DFT results

formula; space group; system; method; remark; result
AgMg2AlS4; I-42m; p-type transport; r2SCAN + SOC; -; "thermoelectric power (TEP) at 900 K with doping of 1e+18 per cubic centimetre 816 uV/K; thermoelectric power (TEP) at 900 K with doping of 1e+19 per cubic centimetre 618 uV/K; thermoelectric power (TEP) at 900 K with doping of 1e+20 per cubic centimetre 420 uV/K; thermoelectric power (TEP) at 900 K with doping of 1e+21 per cubic centimetre 222 uV/K"
CdInPS; R3m; holes; r2SCAN + SOC; -; "thermoelectric power (TEP) at 900 K with doping of 1e+18 per cubic centimetre 666 uV/K; thermoelectric power (TEP) at 900 K with doping of 1e+19 per cubic centimetre 471 uV/K; thermoelectric power (TEP) at 900 K with doping of 1e+20 per cubic centimetre 279 uV/K; thermoelectric power (TEP) at 900 K with doping of 1e+21 per cubic centimetre 122 uV/K"
NaLi2PO4; Pnma; holes; r2SCAN + SOC; The holes are so heavy that they may hop rather than move in bands, which the calculation assumes; "thermoelectric power (TEP) at 900 K with doping of 1e+18 per cubic centimetre 885 uV/K; thermoelectric power (TEP) at 900 K with doping of 1e+19 per cubic centimetre 687 uV/K; thermoelectric power (TEP) at 900 K with doping of 1e+20 per cubic centimetre 488 uV/K; thermoelectric power (TEP) at 900 K with doping of 1e+21 per cubic centimetre 291 uV/K"
Cs2Au2SnS4; Fddd; p-type transport; HSE06 + SOC; -; "thermoelectric power (TEP) at 900 K with doping of 1e+18 per cubic centimetre 766 uV/K; thermoelectric power (TEP) at 900 K with doping of 1e+19 per cubic centimetre 568 uV/K; thermoelectric power (TEP) at 900 K with doping of 1e+20 per cubic centimetre 369 uV/K; thermoelectric power (TEP) at 900 K with doping of 1e+21 per cubic centimetre 172 uV/K"
Nd2HgO4; C2/m; n-type conduction; r2SCAN + SOC; -; "thermoelectric power (TEP) at 900 K with doping of 1e+18 per cubic centimetre -662 uV/K; thermoelectric power (TEP) at 900 K with doping of 1e+19 per cubic centimetre -464 uV/K; thermoelectric power (TEP) at 900 K with doping of 1e+20 per cubic centimetre -268 uV/K; thermoelectric power (TEP) at 900 K with doping of 1e+21 per cubic centimetre -81 uV/K"
Na2YbCdSb2; Pmc21; n-type conduction; r2SCAN + SOC; The undoped crystal's own electrons and holes change the coefficient by 10 μV/K or more up to 10²⁰ per cm³ at 300 K, up to 10²⁰ at 600 K and up to 10²¹ at 900 K, and the second set's often at heavier doping and lower temperature too. Those values hang on the overlap, and on giving electrons and holes the same relaxation time. r2SCAN can close a real gap. HSE06 gives these bands a gap of 0.68 eV; "thermoelectric power (TEP) at 900 K with doping of 1e+18 per cubic centimetre -114 uV/K; thermoelectric power (TEP) at 900 K with doping of 1e+19 per cubic centimetre -114 uV/K; thermoelectric power (TEP) at 900 K with doping of 1e+20 per cubic centimetre -112 uV/K; thermoelectric power (TEP) at 900 K with doping of 1e+21 per cubic centimetre -92 uV/K"
Ag2MgSiS4; I-42m; n-type conduction; HSE06 + SOC; -; "thermoelectric power (TEP) at 900 K with doping of 1e+18 per cubic centimetre -464 uV/K; thermoelectric power (TEP) at 900 K with doping of 1e+19 per cubic centimetre -270 uV/K; thermoelectric power (TEP) at 900 K with doping of 1e+20 per cubic centimetre -106 uV/K"
LaAgSeS; R-3m; p-type transport; r2SCAN + SOC; -; "thermoelectric power (TEP) at 900 K with doping of 1e+18 per cubic centimetre 800 uV/K; thermoelectric power (TEP) at 900 K with doping of 1e+19 per cubic centimetre 602 uV/K; thermoelectric power (TEP) at 900 K with doping of 1e+20 per cubic centimetre 404 uV/K; thermoelectric power (TEP) at 900 K with doping of 1e+21 per cubic centimetre 212 uV/K"
double perovskite Ba2ScNbO6; Fm-3m; p-type transport; r2SCAN + SOC; -; "thermoelectric power (TEP) at 900 K with doping of 1e+18 per cubic centimetre 853 uV/K; thermoelectric power (TEP) at 900 K with doping of 1e+19 per cubic centimetre 655 uV/K; thermoelectric power (TEP) at 900 K with doping of 1e+20 per cubic centimetre 456 uV/K; thermoelectric power (TEP) at 900 K with doping of 1e+21 per cubic centimetre 258 uV/K"
anti-Ruddlesden-Popper Ca4Sb2O; -; n-type conduction; HSE06 + SOC; -; "thermoelectric power (TEP) at 900 K with doping of 1e+18 per cubic centimetre -495 uV/K; thermoelectric power (TEP) at 900 K with doping of 1e+19 per cubic centimetre -301 uV/K; thermoelectric power (TEP) at 900 K with doping of 1e+20 per cubic centimetre -138 uV/K"
BaCu2F8; C2; holes; r2SCAN + SOC; "The undoped crystal's own electrons and holes change the coefficient by 10 μV/K or more up to 10¹⁹ per cm³ at 900 K, and the second set's often at heavier doping and lower temperature too. Those values hang on the gap, and on giving electrons and holes the same relaxation time. r2SCAN usually makes a gap too narrow. HSE06 gives these bands a gap of 3.42 eV; The holes are so heavy that they may hop rather than move in bands, which the calculation assumes"; "thermoelectric power (TEP) at 900 K with doping of 1e+18 per cubic centimetre 430 uV/K; thermoelectric power (TEP) at 900 K with doping of 1e+19 per cubic centimetre 616 uV/K; thermoelectric power (TEP) at 900 K with doping of 1e+20 per cubic centimetre 434 uV/K; thermoelectric power (TEP) at 900 K with doping of 1e+21 per cubic centimetre 232 uV/K"
Ba2ZnMoO6; Fm-3m; electrons; r2SCAN + SOC; -; "thermoelectric power (TEP) at 900 K with doping of 1e+18 per cubic centimetre -785 uV/K; thermoelectric power (TEP) at 900 K with doping of 1e+19 per cubic centimetre -587 uV/K; thermoelectric power (TEP) at 900 K with doping of 1e+20 per cubic centimetre -389 uV/K; thermoelectric power (TEP) at 900 K with doping of 1e+21 per cubic centimetre -194 uV/K"
rock-salt silver(I) bromide; -; n-type conduction; r2SCAN + SOC; -; "thermoelectric power (TEP) at 900 K with doping of 1e+18 per cubic centimetre -441 uV/K; thermoelectric power (TEP) at 900 K with doping of 1e+19 per cubic centimetre -249 uV/K; thermoelectric power (TEP) at 900 K with doping of 1e+20 per cubic centimetre -91 uV/K"
ZrAsO4; Cm; p-type transport; HSE06 + SOC; -; "thermoelectric power (TEP) at 900 K with doping of 1e+18 per cubic centimetre 796 uV/K; thermoelectric power (TEP) at 900 K with doping of 1e+19 per cubic centimetre 598 uV/K; thermoelectric power (TEP) at 900 K with doping of 1e+20 per cubic centimetre 399 uV/K; thermoelectric power (TEP) at 900 K with doping of 1e+21 per cubic centimetre 199 uV/K"
MgHg2Cd2Se5; I-4m2; electrons; r2SCAN + SOC; The undoped crystal's own electrons and holes change the coefficient by 10 μV/K or more up to 10¹⁸ per cm³ at 900 K, and the second set's often at heavier doping and lower temperature too. Those values hang on the gap, and on giving electrons and holes the same relaxation time. r2SCAN usually makes a gap too narrow. HSE06 gives these bands a gap of 0.86 eV; "thermoelectric power (TEP) at 900 K with doping of 1e+18 per cubic centimetre -232 uV/K; thermoelectric power (TEP) at 900 K with doping of 1e+19 per cubic centimetre -158 uV/K; thermoelectric power (TEP) at 900 K with doping of 1e+20 per cubic centimetre -56 uV/K"
CdS; R3m; holes; HSE06 + SOC; -; "thermoelectric power (TEP) at 900 K with doping of 1e+18 per cubic centimetre 727 uV/K; thermoelectric power (TEP) at 900 K with doping of 1e+19 per cubic centimetre 529 uV/K; thermoelectric power (TEP) at 900 K with doping of 1e+20 per cubic centimetre 333 uV/K; thermoelectric power (TEP) at 900 K with doping of 1e+21 per cubic centimetre 152 uV/K"
Mg2(BO3)F; Pnma; holes; HSE06 + SOC; The holes are so heavy that they may hop rather than move in bands, which the calculation assumes; "thermoelectric power (TEP) at 900 K with doping of 1e+18 per cubic centimetre 864 uV/K; thermoelectric power (TEP) at 900 K with doping of 1e+19 per cubic centimetre 666 uV/K; thermoelectric power (TEP) at 900 K with doping of 1e+20 per cubic centimetre 468 uV/K; thermoelectric power (TEP) at 900 K with doping of 1e+21 per cubic centimetre 267 uV/K"
Tl2HgSiSe4; I-42m; n-type conduction; r2SCAN + SOC; The undoped crystal's own electrons and holes change the coefficient by 10 μV/K or more up to 10¹⁸ per cm³ at 900 K, and the second set's often at heavier doping and lower temperature too. Those values hang on the gap, and on giving electrons and holes the same relaxation time. r2SCAN usually makes a gap too narrow. HSE06 gives these bands a gap of 1.10 eV; "thermoelectric power (TEP) at 900 K with doping of 1e+18 per cubic centimetre -525 uV/K; thermoelectric power (TEP) at 900 K with doping of 1e+19 per cubic centimetre -400 uV/K; thermoelectric power (TEP) at 900 K with doping of 1e+20 per cubic centimetre -213 uV/K; thermoelectric power (TEP) at 900 K with doping of 1e+21 per cubic centimetre -66 uV/K"
Li5NBr2; Immm; p-type transport; r2SCAN + SOC; The holes are so heavy that they may hop rather than move in bands, which the calculation assumes; "thermoelectric power (TEP) at 900 K with doping of 1e+18 per cubic centimetre 891 uV/K; thermoelectric power (TEP) at 900 K with doping of 1e+19 per cubic centimetre 692 uV/K; thermoelectric power (TEP) at 900 K with doping of 1e+20 per cubic centimetre 494 uV/K; thermoelectric power (TEP) at 900 K with doping of 1e+21 per cubic centimetre 296 uV/K"
CdSeO4·H2O; P21/c; p-type transport; r2SCAN + SOC; -; "thermoelectric power (TEP) at 900 K with doping of 1e+18 per cubic centimetre 785 uV/K; thermoelectric power (TEP) at 900 K with doping of 1e+19 per cubic centimetre 587 uV/K; thermoelectric power (TEP) at 900 K with doping of 1e+20 per cubic centimetre 389 uV/K; thermoelectric power (TEP) at 900 K with doping of 1e+21 per cubic centimetre 197 uV/K"
Y2ZnO4; C2/m; p-type transport; HSE06 + SOC; -; "thermoelectric power (TEP) at 900 K with doping of 1e+18 per cubic centimetre 754 uV/K; thermoelectric power (TEP) at 900 K with doping of 1e+19 per cubic centimetre 556 uV/K; thermoelectric power (TEP) at 900 K with doping of 1e+20 per cubic centimetre 359 uV/K; thermoelectric power (TEP) at 900 K with doping of 1e+21 per cubic centimetre 180 uV/K"
Sr6BiAl(BO3)6; R-3; n-type conduction; r2SCAN + SOC; The electrons are so heavy that they may hop rather than move in bands, which the calculation assumes; "thermoelectric power (TEP) at 900 K with doping of 1e+18 per cubic centimetre -733 uV/K; thermoelectric power (TEP) at 900 K with doping of 1e+19 per cubic centimetre -535 uV/K; thermoelectric power (TEP) at 900 K with doping of 1e+20 per cubic centimetre -335 uV/K; thermoelectric power (TEP) at 900 K with doping of 1e+21 per cubic centimetre -120 uV/K"
Sr3CaF8; I4/mmm; p-type transport; HSE06 + SOC; -; "thermoelectric power (TEP) at 900 K with doping of 1e+18 per cubic centimetre 956 uV/K; thermoelectric power (TEP) at 900 K with doping of 1e+19 per cubic centimetre 758 uV/K; thermoelectric power (TEP) at 900 K with doping of 1e+20 per cubic centimetre 560 uV/K; thermoelectric power (TEP) at 900 K with doping of 1e+21 per cubic centimetre 362 uV/K"
monoclinic GaAlO3; C2/m; electrons; r2SCAN + SOC; -; "thermoelectric power (TEP) at 900 K with doping of 1e+18 per cubic centimetre -503 uV/K; thermoelectric power (TEP) at 900 K with doping of 1e+19 per cubic centimetre -307 uV/K; thermoelectric power (TEP) at 900 K with doping of 1e+20 per cubic centimetre -132 uV/K"